DFT results

We ran r²SCAN+rVV10 on the reaction Mg-O-H* + SiH3(NiPr2) → Mg-O-SiH3* + HNiPr2 (next cycle's ligand exchange; following O-H* + MgCp2 → O-Mg(C5H5)* + CpH and then O-Mg(C5H5)* + H2O → O-Mg(OH)* + CpH; the grafted Mg is bonded to two O and one OH of the surface) on α-cristobalite SiO2(101) surface with 4.9 single silanol groups/nm² (in-plane supercell area of 1.63 nm²) (remark: the reference surface relaxed to a lower form; the starting fragment isn't quite the equation's; the surface rearranged as it relaxed) and found that its length of the new Si-O bond in the product is 1.68 Å.